DFT (r2SCAN) run on BaAuIn2Ge in Fmm2 finished: D(E) averaged from about 0.4 eV below to about 0.4 eV above EF = 0.324 states/eV per atom
DFT (r2SCAN) run on Pd4Zn2GaSn in P4/mmm, Al substituting for Zn (14-fold site), 1 in 8 finished: D(E) averaged from about 0.4 eV below to about 0.4 eV above EF = 0.347 states/eV per atom
WC run on triclinic Ag3 Mg2 Sc3 in P-1 finished: D(E) averaged from about 0.4 eV below to about 0.4 eV above EF = 0.891 states/eV per atom
HISS run on cubic Co1 Rh1 V6 in Pm-3, neutral vacant Rh site, 32-atom host supercell finished: D(E) averaged from about 0.4 eV below to about 0.4 eV above EF = 0.622 states/eV per atom
DFT (r2SCAN) run on hexagonal As1 Pd1 Sr1 in P63/mmc, Ag incorporated on the Pd sublattice, site fraction 1/8 (remark: doubtful) finished: D(E) averaged from about 0.4 eV below to about 0.4 eV above EF = 0.548 states/eV per atom
hybrid DFT (HSE06) run on tetragonal Co1 In5 Yb1 in P4/mmm, neutral vacant In site (12-fold site), 28-atom host supercell (remark: doubtful) finished: D(E) averaged from about 0.4 eV below to about 0.4 eV above EF = 0.416 states/eV per atom
BEEF-vdW run on tetragonal As2 Cu1 U1 in P4/nmm, Ag incorporated on the Cu sublattice, site fraction 1/8 finished: D(E) averaged from about 0.4 eV below to about 0.4 eV above EF = 1.190 states/eV per atom, spin polarisation near the Fermi level = 80.52 %, total spin magnetic moment of the cell = 18.98 μB, largest on-site spin moment = 2.277 μB
AM05 run on La4SnSbSe2 in P2/m (remark: doubtful) finished: D(E) averaged from about 0.4 eV below to about 0.4 eV above EF = 0.381 states/eV per atom
HSE12s run on tetragonal Ba1 Ga4 Zn3 in P4/mmm, Pb incorporated on the Ga sublattice, site fraction 1/16 finished: D(E) averaged from about 0.4 eV below to about 0.4 eV above EF = 0.311 states/eV per atom
DFT (r2SCAN) run on cubic K2 Nb1 O6 Ru1 in Fm-3m, neutral vacant K site, 30-atom host supercell finished: D(E) averaged from about 0.4 eV below to about 0.4 eV above EF = 0.462 states/eV per atom
DFT (r2SCAN) run on monoclinic C6 Hf1 Nb2 Ti3 in C2/m finished: D(E) averaged from about 0.4 eV below to about 0.4 eV above EF = 0.259 states/eV per atom
WC run on tetragonal Al3 Ru2 in I4/mmm finished: D(E) averaged from about 0.4 eV below to about 0.4 eV above EF = 0.340 states/eV per atom
DFT-PBEsol run on tetragonal Ga1 Pt6 Ti1 in P4/mmm, neutral N interstitial, 32-atom host supercell finished: D(E) averaged from about 0.4 eV below to about 0.4 eV above EF = 0.503 states/eV per atom
DFT-PBEsol run on tetragonal Nb3 Ru1 in P4/mmm, Mo incorporated on the Nb sublattice (next to 8 Nb), site fraction 1/24 finished: D(E) averaged from about 0.4 eV below to about 0.4 eV above EF = 0.616 states/eV per atom
DFT-PBEsol run on triclinic Cu2 Ru1 Sc8 in P-1, neutral Sc self-interstitial, 33-atom host supercell finished: D(E) averaged from about 0.4 eV below to about 0.4 eV above EF = 0.918 states/eV per atom
r²SCAN+rVV10 run on hexagonal Ge1 In1 N2 Ti4 in P-6m2, O incorporated on the N sublattice, site fraction 1/8 finished: D(E) averaged from about 0.4 eV below to about 0.4 eV above EF = 0.548 states/eV per atom
optB88-vdW run on tetragonal Al4 Ir3 Pt1 in P4/mmm, neutral vacant Al site (13-fold site), 32-atom host supercell finished: D(E) averaged from about 0.4 eV below to about 0.4 eV above EF = 0.256 states/eV per atom
hybrid DFT (HSE06) run on rhombohedral C1 N3 S3 Sc8 in R-3m, neutral vacant N site, 30-atom host supercell finished: D(E) averaged from about 0.4 eV below to about 0.4 eV above EF = 0.316 states/eV per atom
DFT (LDA) run on tetragonal ordered In0.5Ga0.5Sn in P4/mmm, Cd incorporated on the Ga sublattice, site fraction 1/8 (remark: doubtful: the cells may differ in a second way, such as a distortion that only some of them made, so their differences needn't come from the stated change) finished: D(E) averaged from about 0.4 eV below to about 0.4 eV above EF = 0.477 states/eV per atom
DFT (r2SCAN) run on hexagonal Cu2 Ga1 Mg3 Y3 in P-62m, Zn incorporated on the Mg sublattice, site fraction 1/9 finished: D(E) averaged from about 0.4 eV below to about 0.4 eV above EF = 0.613 states/eV per atom
DFT-PBEsol run on Sc2C in P-3m1, Lu substituting for Sc, 1 in 18 finished: D(E) averaged from about 0.4 eV below to about 0.4 eV above EF = 0.819 states/eV per atom
HSE12 run on CsCl-type IrAl finished: D(E) averaged from about 0.4 eV below to about 0.4 eV above EF = 0.142 states/eV per atom
DFT (r2SCAN) run on orthorhombic In2 Pd1 Pt2 Ti3 Zn1 in Amm2 finished: D(E) averaged from about 0.4 eV below to about 0.4 eV above EF = 0.652 states/eV per atom
DFT (r2SCAN) run on Th7Te12 in P-6, neutral Te vacancy (site 1 of 4), 38-atom cell finished: D(E) averaged from about 0.4 eV below to about 0.4 eV above EF = 0.450 states/eV per atom